Relaxed structures from a DFT study of C on P's site next to Si on In's site in InP (F-43m)

They can include metastable forms, forms that only their symmetry keeps from distorting, and reference structures, such as a clean host or a free molecule. Many lattices were held, and may come from another functional. Learned potentials proposed many of the starting structures, and made any amorphous part.

A supercell with the defect (1 C, 31 In, 31 P and 1 Si atoms), relaxed in r2SCAN:
64
Lattice="0 0 11.8134 0 11.8135 0 -11.8135 0 0" pbc="T T T"
In -5.875 0.036 0.013
In -0.005 0.017 0.005
In -8.907 2.98 0.027
In -5.891 5.9 0.009
In -2.926 8.809 0.029
In -2.697 3.209 0.119
Si -0.187 5.712 0.195
C -1.29 4.623 1.284
P -4.33 1.573 1.431
P -10.537 7.181 1.353
P -10.38 1.512 1.494
P -7.377 4.423 1.484
P -4.392 7.335 1.499
P -7.405 10.31 1.465
P -1.479 10.34 1.478
In -0.124 3.207 2.7
In -2.696 5.787 2.698
In -8.878 0.015 2.948
In -2.953 0.043 2.946
In -5.859 2.957 2.95
In -8.907 5.88 2.927
In -5.893 8.843 2.949
In -0.034 8.811 2.923
P -1.439 1.575 4.331
P -4.33 4.475 4.334
P -7.373 1.484 4.423
P -10.38 4.413 4.395
P -1.492 7.336 4.397
P -7.409 7.371 4.407
P -10.353 10.311 4.404
P -4.419 10.343 4.422
In -5.907 0.001 5.905
In -0.016 0.039 5.868
In -8.877 2.96 5.891
In -2.953 2.96 5.864
In -5.874 5.894 5.87
In -0.005 5.901 5.891
In -2.953 8.841 5.893
In -8.873 8.858 5.905
P -10.353 1.504 7.408
P -4.419 1.484 7.377
P -7.405 4.441 7.41
P -1.48 4.428 7.381
P -10.351 7.37 7.392
P -4.405 7.367 7.412
P -7.389 10.333 7.387
P -1.465 10.313 7.407
In -8.873 0.003 8.862
In -2.953 0.014 8.879
In -5.893 2.958 8.877
In -0.034 2.984 8.909
In -8.929 5.912 8.926
In -2.927 5.878 8.912
In 0 8.795 8.924
In -5.914 8.854 8.865
P -7.409 1.499 10.349
P -10.352 10.329 10.349
P -1.492 1.51 10.384
P -4.393 4.409 10.385
P -7.389 7.366 10.355
P -4.405 10.308 10.353
P -10.537 4.553 10.54
P -1.34 7.175 10.546
In -8.93 8.795 11.806

A supercell with the defect (1 C, 31 In, 31 P and 1 Si atoms), relaxed in HSE06:
64
Lattice="0 0 11.8134 0 11.8135 0 -11.8135 0 0" pbc="T T T"
In -5.874 0.036 0.013
In -0.004 0.018 0.007
In -8.906 2.98 0.029
In -5.887 5.898 0.011
In -2.926 8.809 0.03
In -2.694 3.21 0.121
Si -0.187 5.711 0.195
C -1.292 4.62 1.286
P -4.331 1.573 1.433
P -10.538 7.181 1.354
P -10.38 1.513 1.494
P -7.377 4.424 1.483
P -4.391 7.336 1.498
P -7.406 10.311 1.465
P -1.479 10.34 1.478
In -0.124 3.208 2.698
In -2.693 5.786 2.696
In -8.878 0.015 2.948
In -2.952 0.043 2.946
In -8.907 5.878 2.926
In -5.893 8.843 2.949
In -0.035 8.811 2.924
In -5.859 2.956 2.951
P -1.439 1.575 4.331
P -4.33 4.474 4.334
P -7.374 1.484 4.423
P -10.381 4.415 4.394
P -1.491 7.336 4.397
P -7.409 7.371 4.406
P -10.354 10.312 4.402
P -4.42 10.343 4.422
In -5.906 0.001 5.906
In -0.016 0.038 5.868
In -8.879 2.96 5.892
In -2.952 2.96 5.863
In -5.874 5.894 5.87
In -0.005 5.901 5.892
In -2.953 8.84 5.893
In -8.873 8.858 5.902
P -10.354 1.505 7.407
P -4.42 1.485 7.378
P -7.406 4.442 7.41
P -1.48 4.428 7.38
P -10.351 7.371 7.391
P -4.406 7.366 7.412
P -7.39 10.333 7.386
P -1.466 10.314 7.407
In -8.873 0.005 8.861
In -2.953 0.014 8.88
In -5.893 2.958 8.878
In -0.035 2.983 8.909
In -8.928 5.915 8.926
In -2.926 5.876 8.912
In 0.001 8.796 8.924
In -5.913 8.853 8.866
P -7.409 1.501 10.349
P -10.352 10.331 10.349
P -1.492 1.51 10.385
P -4.392 4.409 10.386
P -7.388 7.365 10.357
P -4.406 10.308 10.353
P -10.537 4.552 10.54
P -1.343 7.175 10.545
In -8.93 8.796 11.805

A supercell with the defect (1 C, 31 In, 31 P and 1 Si atoms), relaxed in PBEsol:
64
Lattice="0 0 11.8134 0 11.8135 0 -11.8135 0 0" pbc="T T T"
In -5.875 0.036 0.014
In -0.004 0.019 0.007
In -8.904 2.982 0.027
In -5.887 5.898 0.009
In -2.925 8.806 0.03
In -2.693 3.21 0.123
Si -0.185 5.709 0.198
C -1.296 4.616 1.29
P -4.329 1.574 1.43
P -10.534 7.184 1.355
P -10.38 1.515 1.494
P -7.374 4.424 1.484
P -4.391 7.333 1.501
P -7.406 10.31 1.466
P -1.48 10.341 1.478
In -0.127 3.207 2.7
In -2.693 5.784 2.696
In -8.879 0.015 2.947
In -2.954 0.042 2.946
In -8.906 5.881 2.926
In -5.893 8.843 2.95
In -0.035 8.81 2.922
In -5.858 2.956 2.951
P -1.44 1.576 4.33
P -4.329 4.476 4.332
P -7.374 1.484 4.422
P -10.381 4.413 4.393
P -1.494 7.334 4.396
P -7.409 7.371 4.407
P -10.356 10.313 4.401
P -4.42 10.343 4.422
In -5.907 0.001 5.905
In -0.017 0.038 5.869
In -8.878 2.96 5.892
In -2.954 2.96 5.864
In -5.875 5.893 5.871
In -0.005 5.901 5.889
In -2.954 8.84 5.893
In -8.874 8.86 5.901
P -10.356 1.506 7.407
P -4.42 1.485 7.377
P -7.405 4.441 7.41
P -1.48 4.429 7.379
P -10.352 7.372 7.389
P -4.406 7.365 7.413
P -7.39 10.334 7.386
P -1.467 10.313 7.407
In -8.874 0.006 8.86
In -2.955 0.013 8.88
In -5.893 2.958 8.877
In -0.035 2.985 8.91
In -8.93 5.916 8.925
In -2.925 5.877 8.914
In 0.001 8.797 8.924
In -5.914 8.855 8.865
P -7.409 1.5 10.349
P -10.352 10.333 10.349
P -1.494 1.51 10.386
P -4.39 4.405 10.387
P -7.386 7.365 10.355
P -4.406 10.307 10.355
P -10.534 4.551 10.537
P -1.338 7.175 10.545
In -8.929 8.796 11.804

A supercell with the defect (1 C, 31 In, 31 P and 1 Si atoms), relaxed in RPBE:
64
Lattice="0 0 11.8134 0 11.8135 0 -11.8135 0 0" pbc="T T T"
In -5.874 0.036 0.014
In -0.003 0.018 0.006
In -8.907 2.982 0.025
In -5.887 5.898 0.009
In -2.924 8.805 0.028
In -2.692 3.211 0.119
Si -0.182 5.713 0.193
C -1.288 4.623 1.284
P -10.542 7.177 1.35
P -4.328 1.577 1.424
P -10.379 1.513 1.497
P -7.376 4.423 1.484
P -4.392 7.334 1.504
P -7.406 10.309 1.463
P -1.481 10.342 1.478
In -0.124 3.208 2.699
In -2.692 5.787 2.696
In -8.876 0.014 2.946
In -2.954 0.047 2.945
In -8.907 5.882 2.925
In -5.894 8.845 2.95
In -0.035 8.81 2.922
In -5.857 2.957 2.95
P -1.433 1.578 4.328
P -4.328 4.483 4.33
P -7.372 1.485 4.422
P -10.38 4.41 4.395
P -1.496 7.336 4.399
P -7.41 7.371 4.407
P -10.355 10.312 4.401
P -4.418 10.345 4.421
In -5.907 0.001 5.906
In -0.018 0.038 5.868
In -8.877 2.96 5.892
In -2.953 2.961 5.86
In -5.874 5.893 5.871
In -0.004 5.902 5.89
In -2.954 8.842 5.894
In -8.875 8.859 5.903
P -10.356 1.506 7.408
P -4.418 1.485 7.376
P -7.406 4.443 7.411
P -1.481 4.429 7.379
P -10.352 7.371 7.392
P -4.406 7.365 7.415
P -7.39 10.333 7.387
P -1.464 10.312 7.408
In -8.875 0.004 8.86
In -2.954 0.012 8.879
In -5.894 2.957 8.875
In -0.035 2.985 8.91
In -8.933 5.909 8.929
In -2.924 5.879 8.915
In -0.004 8.793 8.929
In -5.917 8.853 8.868
P -7.41 1.499 10.349
P -10.351 10.33 10.35
P -1.496 1.508 10.385
P -4.392 4.403 10.386
P -7.389 7.362 10.358
P -4.406 10.305 10.355
P -10.542 4.557 10.543
P -1.332 7.17 10.551
In -8.933 8.791 11.811
